DFT results

compound; system; functional; remark; result
clean α-Al2O3(0001) surface; "surface Al atom (bonded to 3 O, and to N of the adsorbate; 0.3 Å above the adsorbate-free surface's top heavy atom; one of 2 alike) beside reacted Ta(NMe2)5 (split into C8H24N4Ta (on Al and O) and C2H6N (on Al)), surface coverage 0.73 nm⁻²"; r2SCAN ΔSCF on r2SCAN+rVV10 geometries; "its lab check passed, but had no case like this; its calibration, in a metal, may not carry over; other products may be lower"; Al 2p3/2 BE (vs. E_vac of the adsorbate-free surface, one-point calibration to experiment) 77.97 eV
clean RuAl(110); "surface Al atom (bonded to 6 Ru and 4 Al, and to Br of the adsorbate; 0.1 Å below the adsorbate-free surface's top heavy atom; one of 2 alike) beside reacted SiBr4 (split into BrSi (on Ru), 2 × Br (on Al and Ru) and Br (on Ru)), surface coverage 1.00 nm⁻²"; RPBE ΔSCF on r2SCAN+rVV10 geometries; "its lab check passed, but had no case like this; its calibration, in a metal, may not carry over; other products may be lower"; Al 2p3/2 core-level binding energy relative to EF (calibrated against one experimental peak) 72.38 eV
AlN(10-10), with one OH on each top Al and one H on each top N; "surface Al atom (bonded to 4 N; 2.6 Å below the surface's top heavy atom; one of 6 alike)"; PBEsol ΔSCF on r2SCAN+rVV10 geometries; "its lab check passed, but had no case like this; the surface is metastable, as it has a lower form; its calibration, in a metal, may not carry over"; binding energy Eb of the aluminum 2p3/2 level with respect to the vacuum level on a scale anchored to one measured peak 78.32 eV